DFT results

At the r²SCAN+U level, zircon-type O₄ScV in I4₁/amd (temperature: 300) shows a lattice thermal conductivity along the c axis at 300 K (BTE, r2SCAN+U) of 3.55 W/mK.